In the lab, undoped MoO3 (α) shows a band gap of 3.0 eV (approximate, reported values vary from 2.7 to 3.2 eV). When Zn incorporated on the Mo sublattice (site 2 of 2) in beta′-molybdic oxide [P2_1/c] (substitution level 1/8) is calculated with HSE06, the theoretical max. energy gap near EF is 1.600 eV, the theoretical HOMO-LUMO energy gap ΔEHL is 1.600 eV, the M_tot per cell is 4 μ_B and the largest atomic spin magnetic moment is 1.638 μ_B.